crystal, symmetry, system, functional, remark, result
orthorhombic BaSn2O3, Pnna, "V_Ba⁰, 24-atom host supercell", LDA, -, computed widest band gap in the vicinity of the Fermi level 1.134 eV; computed energy gap between occupied and unoccupied states 0.000 eV
trigonal MgZn5Se2Te4, P3m1, "V_Se⁰ (site 2 of 2), 36-atom host supercell", r2SCAN+D4, -, computed widest band gap in the vicinity of the Fermi level 1.527 eV; computed energy gap between occupied and unoccupied states 1.527 eV
cubic TiCr2, Fd-3m, "Sb_Ti, 1 out of 8", LDA, doubtful: it includes the strain energy of another functional's geometry, energy of substitution 0.6 eV
trigonal Mg2Cd3HgTe6, P3m1, -, DSH, -, computed widest band gap in the vicinity of the Fermi level 1.642 eV; computed energy gap between occupied and unoccupied states 1.642 eV